First-principles data

Formula & Space group & Functional & Result \\
\hline
VSi3 & I4/mmm & DFT (PBEsol) & density of states within about 0.2 eV of the Fermi level 0.763 states/eV per atom \\
Nb3Ag & Pm-3m & DFT (PBEsol) & density of states within about 0.2 eV of the Fermi level 1.267 states/eV per atom; mean Fermi velocity 3.836 10⁵ m/s; Drude plasma energy (mean over directions) 6.345 eV; resistivity times mean free path, ρλ (mean over directions) 5.871 10⁻¹⁶ Ω m² \\